Calculated properties

Crystal	Symmetry	Case	Method	Result
B$_{4}$HfTa	P6/mmm	-	PBEsol	D(E) averaged from about 0.2 eV below to about 0.2 eV above E$_{F}$ 0.210 states/eV per atom; Hill-averaged shear modulus G$_{H}$ 237.7 GPa; Young's modulus (Voigt–Reuss–Hill average) 561.1 GPa; elastic constant C$_{11}$ 622.2 GPa; elastic constant C$_{12}$ 110.9 GPa; elastic constant C$_{13}$ 172.7 GPa
Ir$_{2}$PtTi$_{3}$	P4/mmm	(001)-plane biaxial strain: -1.2%	r2SCAN	D(E) averaged from about 0.2 eV below to about 0.2 eV above E$_{F}$ 0.912 states/eV per atom; E$_{strained}$ − E$_{unstrained}$ 5.687 meV per atom; average in-plane stress (tensile positive) -5.121 GPa
O$_{2}$Ru$_{2}$S$_{4}$Sr	C2	(001)-plane biaxial strain: +1%	HSE06	D(E) averaged from about 0.2 eV below to about 0.2 eV above E$_{F}$ 0.157 states/eV per atom
β-MoB	Cmcm	+0.8% biaxial strain in the (001) plane	r2SCAN	D(E) averaged from about 0.2 eV below to about 0.2 eV above E$_{F}$ 0.444 states/eV per atom; ⟨v$_{F}$⟩ 5.942 10⁵ m/s; E$_{strained}$ − E$_{unstrained}$ 2.473 meV per atom; average in-plane stress (tensile positive) 4.784 GPa